Task: estimate the r²SCAN result for ZnPdPr (space group No. 189).
Answer: formation energy -0.70 eV/atom

Q: What does r²SCAN give for Zn3Ag2Ba (space group No. 63)?
A: The formation energy is -0.20 eV/atom.

Task: estimate the r²SCAN result for Ga4Au4Ca3 (space group No. 71).
Answer: formation energy -0.70 eV/atom

Task: estimate the r²SCAN result for W17Zn18CuN36 (space group No. 156).
Answer: formation energy -0.34 eV/atom

Task: estimate the r²SCANh result for In7Mg16SbP8N32 (space group No. 8).
Answer: formation energy -0.83 eV/atom

Task: estimate the r²SCAN result for AlGaSb2 (space group No. 122).
Answer: formation energy -0.25 eV/atom

Task: estimate the B3LYP result for V7ZrY8O32 (space group No. 82).
Answer: formation energy -3.28 eV/atom

Task: estimate the r²SCAN result for HfMnGe (space group P-62m).
Answer: formation energy -0.63 eV/atom

Q: What does r²SCAN+U give for V2TiO4 (space group No. 2)?
A: The formation energy is -2.63 eV/atom.

Measurements on HgTe (cubic, F-43m) find a formation enthalpy of -32.2 kJ/mol (298 K).
Q: What does r²SCAN give for cinnabar-type HgTe?
A: The formation energy is -0.17 eV/atom.

Q: What does r²SCAN give for NiAl35As36 (space group P-3m1)?
A: The formation energy is -0.30 eV/atom.

Q: What does r²SCAN+rVV10 give for CeHf2N4 (space group Pnma)?
A: The formation energy is -1.86 eV/atom.